DFT results

formula; space group; system; theory; remark; result
HfPtZn; P-62m; -; rMS-RPBEl; doubtful: it includes the strain energy of another functional's geometry; ΔE_f -0.85 eV per atom
InAlPo2; I4/mcm; -; PBEsol; -; ΔE_f -0.16 eV per atom
ScUCo₃Ge; P6₃mc; -; HSE06; -; DOS within ~0.4 eV of E_F 0.494 states/eV per atom
germanous oxide (GeO); -; sulfur dopant on an oxygen site (S(O)) in a sheet, 1-in-16 replacement; LDA; doubtful; IP 5.78 eV
MnAuCuAl; F4̄3m; -; r2SCAN; -; net magnetization 0.94 μB/atom
ZrTaS₂Te₂; P3m1; niobium dopant on a tantalum site (Nb(Ta)), 1-in-4 replacement; BEEF-vdW; doubtful: it includes the strain energy of another functional's geometry; substitution energy E_sub -0.26 eV
InAlS₃; Cmc2₁; -; evGW0@r2SCAN; -; calculated electronic band gap 3.46 eV
Ni₇Cu₂; P3̄1m; (112̄0) face, 8.5 Å thick layer; PBEsol; -; "DOS within ~0.2 eV of E_F 1.547 states/eV per atom; spin polarisation in the vicinity of the Fermi level -73.81 %; largest local spin magnetic moment μ_spin 0.703 μB"
PtNiAl₃; P3m1; -; WC; -; DOS within ~0.2 eV of E_F 0.210 states/eV per atom
CoPtCuAl₅; -; (110)-oriented film, ca. 8 Å thick; LDA; -; workfunction 4.84 eV
rhombohedral perovskite potassium metaniobate; -; silver dopant on a niobium site (Ag(Nb)), 1-in-7 replacement; PBEsol; -; "calculated largest eigenvalue gap in the neighborhood of the Fermi level 1.639 eV; calculated highest occupied to lowest unoccupied eigenvalue gap 0.391 eV"
Sc8BiSb3S4; Fmm2; -; r2SCAN; -; volume per atom 22.1 A^3/atom
Ga₂NP; -; (110)-oriented film, with a thickness of about 9 Å, orientation given in the ordered crystal's own axes; PBEsol; -; "unit-cell edge length a 5.745 Å; lattice parameter b 7.019 Å; ⟨d_NN⟩ 2.004 Å; thickness d from the bottommost to the topmost atom 7.917 Å"
TiMo₃; Fm3̄m; (110) face, 4.4 Å thick layer; r2SCAN+SOC; -; E_surf 2.72 J m-2
TaTiWMo₅; P4₂/mmc; -; MACE-MPA-0 (machine-learned potential); -; ΔE_f -0.13 eV per atom
HfZrSe2Te2; Pm; sheet, 1 layer; PET-OMat-S (machine-learned potential); doubtful: it includes the strain energy of another functional's geometry; ΔE_f -1.10 eV per atom
W₃VS₆Se₂; Imm2; phosphorus dopant on a sulfur site (P(S)) (next to 3 W), 1-in-12 replacement; r2SCAN+D3(BJ); -; DOS within ~0.4 eV of E_F 0.406 states/eV per atom
V₃Cu₂; I4/mmm; -; PET-OMat-S (machine-learned potential); without LO-TO splitting; top zone-centre optical mode 301 1/cm
Ca₂PtPd₃Si₄; P4̄m2; neutral platinum-on-palladium antisite defect (Pt(Pd)) (5-fold site), 40-atom supercell; HSE06; -; DOS within ~0.4 eV of E_F 0.368 states/eV per atom
Ag2Cu5; I4/mmm; (100) surface, 6.9 Å film; BLYP; -; calculated electronic band gap 0.00 eV
Sc₉In₃N₂; P3̄m1; zinc dopant on an indium site (Zn(In)) (site 2 of 2), 1-in-6 replacement; HSE06; -; DOS within ~0.4 eV of E_F 0.621 states/eV per atom
Bi₃SbS₃Te₃; Cm; neutral missing sulfur atom (v(S)) (next to 3 Sb), 30-atom cell, chemical potentials of the pure elements; rVV10; -; ΔE_f 1.60 eV
NbIr₂Rh; P4/mmm; -; r2SCAN; -; DOS within ~0.4 eV of E_F 0.428 states/eV per atom
RuNi₆Cu; P4/mmm; neutral copper-on-ruthenium antisite defect (Cu(Ru)), 32-atom cell, chemical potentials of the pure elements; MACE-MPA-0 (machine-learned potential); -; ΔE_f -0.27 eV
AuSn; Pnma; (100) face, 13.0 Å thick layer; PBEsol; -; E_surf 0.78 J m-2
Zr6FeCo5; Cmmm; (010) surface, 13.3 Å film; PBEsol; -; workfunction 3.91 eV
La₂AsTe; P4/mmm; -; PBEsol; -; "DOS within ~0.2 eV of E_F 0.406 states/eV per atom; average Fermi velocity 6.442 10⁵ m/s; Hill shear modulus 36.12 GPa; Young's modulus (Voigt–Reuss–Hill average) 91.99 GPa; C11 114.3 GPa; C12 71.32 GPa"
Zr₅Ta₃C₄; Cm; -; r2SCAN+SOC; -; volume per atom 15.9 A^3/atom
Mg2La3Ga9; C2/m; -; PBEsol; -; DOS within ~0.4 eV of E_F 0.371 states/eV per atom
NaAuC₂; P6̄m2; -; PET-OMAD-S (machine-learned potential); -; volume per atom 21.7 A^3/atom
La₃Cu₃Al; P2₁/m; neutral missing lanthanum atom (v(La)) (15-fold site), 28-atom supercell; r2SCAN; -; "average outward movement of the atoms coordinating the defect site -0.054 Å; greatest distance moved by any host atom 0.661 Å"
Rb₃RhH₆; Fm3̄m; (110) face, 9.1 Å thick layer; HSE06; -; calculated electronic band gap 3.07 eV